Computed values

With r2SCAN meta-GGA, we obtain for Ti2NiS4 in C2/m a largest atomic moment of 0.85 μB, a magnetisation of 0.02 T and a size of the spin polarisation at Fermi level of 55 %.

With r2SCAN meta-GGA, we obtain for Mn2NaSbSe in P4mm a largest atomic moment of 4.08 μB, a magnetisation of 0.00 T and a lead of parallel spins over the best other order of -375 meV per magnetic atom.

With r2SCAN meta-GGA, we obtain for FeSc2Te2 in I-42d a largest atomic moment of 1.31 μB, a magnetisation of 0.00 T, a size of the spin polarisation at Fermi level of 0.0 % and a lead of parallel spins over the best other order of -19 meV per magnetic atom.

Calculations on La3Ca2Ge3 in P63/mcm with r2SCAN meta-GGA yield a largest atomic moment of 0.08 μB and a size of the spin polarisation at Fermi level of 48 %.

With r2SCAN meta-GGA, we obtain for ScRu3Si2 in P6/mmm (remark: the magnetic order is undecided) a largest atomic moment of 0.35 μB, a magnetisation of 0.12 T, a size of the spin polarisation at Fermi level of 18 % and a lead of parallel spins over the best other order of 3.5 meV per magnetic atom.

Calculations on Li3FeMoO5 in P-1 with r²SCAN+U yield a largest atomic moment of 3.94 μB, a magnetisation of 0.00 T and a lead of parallel spins over the best other order of -21 meV per magnetic atom.

With r²SCAN+rVV10, we obtain for LiCrS2 in P-3m1 a largest atomic moment of 2.67 μB, a magnetisation of 0.00 T and a lead of parallel spins over the best other order of -14 meV per magnetic atom. As measured, it has an ordered moment of 2.26 μB (for Cr, powder neutron diffraction).

With r2SCAN meta-GGA, we obtain for Ta2MgCaO6 in R3 a largest atomic moment of 0.44 μB, a magnetisation of 0.20 T, a size of the spin polarisation at Fermi level of 100 % and a lead of parallel spins over the best other order of 23 meV per magnetic atom.

With r²SCAN+rVV10, we obtain for Os2La2I in P63/mmc a largest atomic moment of 0.03 μB, a magnetisation of 0.02 T and a size of the spin polarisation at Fermi level of 2 %.

With r²SCAN+rVV10, we obtain for AgMnAs in P4/nmm a largest atomic moment of 3.96 μB, a magnetisation of 0.00 T and a lead of parallel spins over the best other order of -385.8 meV per magnetic atom.

Calculations on Pb2FeVO6 in Pm with r²SCAN+U yield a largest atomic moment of 3.78 μB, a magnetisation of 0.00 T and a lead of parallel spins over the best other order of -82.8 meV per magnetic atom.

With r2SCAN meta-GGA, we obtain for protactinium monoxide (PaO) in Fm-3m a largest atomic moment of 0.35 μB, a magnetisation of 0.20 T, a size of the spin polarisation at Fermi level of 74 % and a lead of parallel spins over the best other order of 19 meV per magnetic atom.

With DFT (PBE), we obtain for Lu3H in R3m a largest atomic moment of 0.25 μB, a magnetisation of 0.09 T, a size of the spin polarisation at Fermi level of 3 % and a lead of parallel spins over the best other order of 2 meV per magnetic atom.

Calculations on Zr6ZnN in R-3 with r2SCAN meta-GGA (remark: the magnetic order is undecided) yield a largest atomic moment of 0.07 μB, a magnetisation of 0.09 T, a size of the spin polarisation at Fermi level of 9 % and a lead of parallel spins over the best other order of 3 meV per magnetic atom.

Calculations on Cr2Li7O6F3 in P-1 with r²SCAN+U yield a largest atomic moment of 1.67 μB, a magnetisation of 0.00 T and a lead of parallel spins over the best other order of -9 meV per magnetic atom.

With r2SCAN meta-GGA, we obtain for Cu3S4 in P-3m1 a largest atomic moment of 0.29 μB, a magnetisation of 0.00 T, a size of the spin polarisation at Fermi level of 0.0 % and a lead of parallel spins over the best other order of -7.5 meV per magnetic atom.